DFT results

At the HSE06+D3 level, BiIn₇Sb₂₄S₄₈ in Cm shows a computed band gap of 1.86 eV.
According to r2SCAN+rVV10, SrAg2SnS4 in I222 has a computed band gap of 0.49 eV.
At the r2SCAN level, TaNiB in P6̄2m shows a formation energy of -0.60 eV/atom.
At the r2SCAN level, Pt₂Ge₃(210) surface in Pnma shows a surface energy of 1.15 J/m2.
According to a search for surface states (r2SCAN+rVV10), Ag₂CdSiTe₄ in I4̄ (remark: a learned potential puts a cut that couldn't be used 0.07 J/m² lower) has a computed part of the gap that surface states fill of 0.14 eV, a computed reach of filled surface states into the gap of 0.11 eV and a computed reach of empty surface states into the gap of 0.03 eV.
At the r2SCAN level, Y₂MgSe₄ in Fd3̄m shows an energy of the cheapest swap of two unlike atoms of 1.10 eV.
According to r2SCAN, ScRhSb(210) surface in Pnma (remark: perhaps lowered by a distortion) has a surface energy of 1.07 J/m2.
According to r2SCAN, Sr₂Au₃Zn₅(101) surface in Ibam has a work function of 3.54 eV.